First-principles data

CHC(O)O adsorbed on Ru(10-15) by RPBE//rev-vdW-DF2 (remark: the same calculation in rev-vdW-DF2 missed its lab check) => E_f [CH₄(g)/H₂O(g)/H₂(g) reference] 3.28 eV